1. α-cristobalite SiO2(101) with a surface NH2 density of 4.9 nm⁻², etch step (*O)SiF3 + HF(g) + NH3(g) → *OH + NH3(g) + SiF4(g) (HF breaking the last Si-O back bond, with NH3 as the proton's relay; once the site has reacted with 2 HF), periodic slab with a lateral area of 1.63 nm²: HSE06-D3(BJ)//r2SCAN+rVV10 with a CCSD(T) cluster correction (remark: r2SCAN+rVV10 missed its lab check on barriers; a better way to the gas may need less; the surface is metastable, as it has a lower form) max(E_later − E_earlier) over all pairs of states on the reaction pathway, desorption included 1.62 eV
2. RhF6 on Si-terminated MnP-type RhSi(011) (cell axes b < a < c) pre-covered with 7.6 I/nm², simulation cell of 1.58 nm² in the surface plane: optB88-vdW//rev-vdW-DF2 (remark: the same calculation in rev-vdW-DF2 missed its lab check on clean surfaces; the layer rearranges into a higher form than its reference, and a lower one may exist; it may split as it lands) weakening of adsorption relative to the clean surface (positive if weaker) 1.96 eV
3. gas-phase dissociation SiCl3(iPr-amd) → SiCl2(iPr-amd) + Cl, iPr-amd: N,N'-diisopropylacetamidinato: B2GP-PLYP-D3(BJ)//ωB97X-D3(BJ) (remark: not checked against measurements) energy required to break the bond at T = 0 K 4.48 eV
4. AlN(10-10) with NH2 and H coadsorbed one per site on all first-layer Al and N atoms respectively, band of the N-H stretch of hydrogen-bonded NH bonded to three Al (one mode per cell) at the reacting site before the step N-H* + N-Hf(NH2)3* → (N)2Hf(NH2)2* + NH3 (earlier: HfCl4 binds at N-H and loses Cl as HCl, then NH3 replaces the grafted group's Cl with NH2, releasing HCl (three times)), lateral cell size 0.9 nm²: PBEsol (remark: not checked against measurements; another conformer than in r2SCAN+rVV10; rough, from few k-points) infrared intensity per cell, sum of the two in-plane polarizations 650 km/mol
5. InF3 surface with (01-12) orientation, ligand transfer F* + B(CH3)3 → CH3* + BF(CH3)2, which hands CH3 to a top In atom (originally bonded to 6 F), lateral cell area of 1.17 nm²: RPBE//r2SCAN+rVV10 (remark: not checked against measurements) adsorption energy before reaction (negative if bound) 0.42 eV, reaction energy at infinite separation of both reactants and products -0.17 eV, reaction energy from the separated reactants to the adsorbed products, before desorption -0.15 eV, product desorption energy -0.02 eV
6. hafnium dioxide [Pca21], Ti-vacancy pair (Ti_Hf–Va_O), charge +1, spin 1/2, on the O site with 4 Hf at a mean 2.18 Å, about C1 symmetry, nucleus: O with 1 Ti at 1.91 Å and 2 Hf at 2.12 to 2.13 Å, 1.91 Å from the atom with the most spin: r2SCAN on HSE06 geometries (remark: the electron may be partly the host's own; in a test radical the isotropic part was over 25% off the all-electron value) isotropic ¹⁷O hyperfine constant A_iso 4.65 MHz, anisotropic ¹⁷O hyperfine coupling constant b (A∥ = a + 2b) -0.89 MHz
7. a-InGaZnO (In:Ga:Zn = 5:1:6), O atom (bonded to 2 In and 2 Zn; 3.40 Å from the defect) at an O vacancy holding one H (charge +1; as H on metal; the missing O was bonded to 2 In and 2 Zn; nearest metals In at 1.8 Å, In at 2.1 Å, Zn at 2.4 Å, Zn at 2.7 Å and Zn at 2.9 Å): r2SCAN (remark: not checked against measurements; a learned potential made the glass; includes a lasting rearrangement of the glass; without the cell's charged background, about 0.2 eV higher per unit of positive charge; with the core hole its sign may differ) initial-state chemical shift of the O 1s binding energy from its mean in the defect-free film -0.06 eV, change in the atom's initial-state O 1s binding energy on introducing the defect -0.02 eV
8. (Y, F) co-substituted perovskite SrZrO3 (1 Y on Zr sites and 1 F on O sites per 8 formula units), stress-free P1 cell, most stable ordering found, pseudocubic frame with a ≤ b ≤ c: LDA (remark: not checked against measurements; the cell is polar, so this may be a frozen ferroelectric's response; includes local shifts around the defects) formal-charge ionic polarization 1.4 μC/cm2